DFT results

With harmonic transition-state theory on rev-vdW-DF2, we obtain for the reaction Ru(EtCp)(dmpd)* + O* → Ru(EtCp)* + CH3C(CH2)CHC(CH3)CH2O* on Ru(0001) precovered with 5.0 O per nm² (1.59 nm² cell, dmpd: 2,4-dimethylpentadienyl) (remark: this method missed its lab check on clean surfaces' barriers; the path may rise further; only an estimate, as no saddle converged; may be too fast, as any rise to the separated fragments isn't counted) a log10 of the forward rate constant in s⁻¹ at 200 °C, per site at unit coverages of -16.8, a log10 of the forward rate constant in s⁻¹ at 300 °C, per site at unit coverages of -11.6 and a log10 of the forward rate constant in s⁻¹ at 400 °C, per site at unit coverages of -7.9.
Calculations on CH3CH(CH3)OH* → CH3CH(CH3)O* + H*, Rh(111), 2.5 Me-amd nm⁻² precoverage (1.57 nm² cell, Me-amd: N,N'-dimethylacetamidinate) with harmonic transition-state theory on RPBE//rev-vdW-DF2 (remark: may be too fast, as any rise to the separated fragments isn't counted; the reactant is unbound in this method, so this means little) yield a log10 of the forward rate coefficient in s⁻¹ at 200 °C of 0.4, a log10 of the forward rate coefficient in s⁻¹ at 300 °C of 2.4 and a log10 of the forward rate coefficient in s⁻¹ at 400 °C of 3.8.
With harmonic transition-state theory on RPBE//rev-vdW-DF2, we obtain for the reaction Ni(iPr-amd)2* → Ni(iPr-amd)* + iPr-amd* on Al/Ni-terminated NiAl(110) precovered with 0.6 iPr-amd per nm² (1.64 nm² cell, iPr-amd: N,N'-diisopropylacetamidinate) (remark: the layer rearranges into a higher form than its reference, and a lower one may exist; the barrier may be far too high, as the path may not begin at the reactant's lowest pose; the barrier may be far too high, as the top wasn't joined to the reactant; no saddle, as the path falls straight to the products; may be too fast, as any rise to the separated fragments isn't counted; the reactant is unbound in this method, so this means little) a log10 of the forward rate coefficient in s⁻¹ at 200 °C of 0.3, a log10 of the forward rate coefficient in s⁻¹ at 300 °C of 2.3 and a log10 of the forward rate coefficient in s⁻¹ at 400 °C of 3.8.
Calculations on the reaction Ir(acac)(CO)2* → Ir(CH3C(O)CC(CH3)O)(CO)2* + H* on Ir(211) precovered with 1.6 acac per nm² (1.82 nm² cell, acac: acetylacetonate) with harmonic transition-state theory on rev-vdW-DF2 (remark: this method missed its lab check on clean surfaces' barriers; the layer rearranges into a higher form than its reference, and a lower one may exist; the layer has a lower arrangement that the search missed; the search may have missed a lower arrangement of the layer; may be too fast, as any rise to the separated fragments isn't counted) yield a log10 of the forward rate coefficient in s⁻¹ at 200 °C of 10.4, a log10 of the forward rate coefficient in s⁻¹ at 300 °C of 11.0 and a log10 of the forward rate coefficient in s⁻¹ at 400 °C of 11.4.